Calculated properties

CaF2-type cobalt disilicide was studied in PET-OMat-S (machine-learned potential), where its enthalpy of formation equals -0.44 eV/atom. Experiment gives it a formation enthalpy of -100 kJ/mol.

Within vdW-DF2, Al<sub>4</sub>N<sub>3</sub>P (space group Amm2) is found to have an enthalpy of formation of -1.27 eV/atom.

Co<sub>2</sub>IrNb (space group P4/mmm) was studied in r2SCAN meta-GGA, where its enthalpy of formation equals -0.24 eV/atom.

Within SevenNet-0 (machine-learned potential), B<sub>2</sub>N<sub>4</sub>ScY (space group Cm) is found to have an enthalpy of formation of -1.06 eV/atom.

Within MACE-MPA-0 (machine-learned potential), C<sub>4</sub>Si<sub>3</sub>V (space group P3m1) is found to have an enthalpy of formation of -0.18 eV/atom.

Within PET-OMat-S (machine-learned potential), Co<sub>6</sub>Ge<sub>5</sub>SiZr (space group P6mm) is found to have an enthalpy of formation of -0.36 eV/atom.

TiNbSi2 (space group P4/mmm) was studied in PET-MAD-S 1.6 (machine-learned potential), where its enthalpy of formation equals -0.38 eV/atom.

Within DFT-LDA, Ba<sub>2</sub>LaO<sub>6</sub>Ru (space group R-3) (remark: doubtful: it includes the strain energy of another functional's geometry) is found to have an enthalpy of formation of -2.76 eV/atom.